Computed values

* substrate-free HfO2 film 8 cation layers thick, cut parallel to the (-101) plane of the monoclinic P21/c crystal, bare: HSE06 on r2SCAN+rVV10 geometries (remark: not checked against measurements) surface energy (mean of both faces) 1.47 J/m2, relative energy ΔE referenced to monoclinic P21/c bulk 397.1 meV per cation, absolute value of the vacuum-level discontinuity across the film 0.01 eV
* a free-standing (111) film of 5 cation layers cut from monoclinic (P21/c) ZrO2, with 2 × (O replaced by NH) on each face per 49 Å² cell: PBEsol on r2SCAN+rVV10 geometries (remark: not checked against measurements) surface energy (mean of both faces, relative to the crystal and free NH3 and H2O at 0 K) 1.85 J/m2, energy measured from bulk monoclinic (P21/c) and reservoirs of free NH3 and H2O at 0 K 572.1 meV per cation, energy per O-to-NH exchange on the clean film by reaction with NH3 and loss of H2O (products minus reactants) 0.882 eV
* substrate-free Hf0.5Zr0.5O2 film 6 cation layers thick, cut parallel to the (001) plane of the monoclinic P21/c crystal, Hf and Zr in alternate planes, 2×1 cell, bare: HSE06 on r2SCAN+rVV10 geometries (remark: not checked against measurements) surface energy (mean of both faces) 1.53 J/m2, relative energy ΔE referenced to monoclinic P21/c bulk 422.8 meV per cation, parent bulk phase energy with the monoclinic (P21/c) bulk set to zero 0.1 meV per cation, absolute value of the vacuum-level discontinuity across the film 0.53 eV